{"formula": "α-cristobalite SiO2(101) with 4.9 single silanols per nm²", "case": "reaction O-H* + Ti(C5Me5)(OMe)3 → O-Ti(OMe)3* + C5Me5H (first ligand exchange), 1.63 nm² cell", "xc": "RPBE//r2SCAN+rVV10", "remark": "r2SCAN+rVV10 missed its lab check on barriers", "Ea (from the adsorbed state) [eV]": 1.63, "energy of the activated complex with the isolated reactants taken as zero [eV]": 1.64, "reverse activation energy relative to the adsorbed products [eV]": 0.75}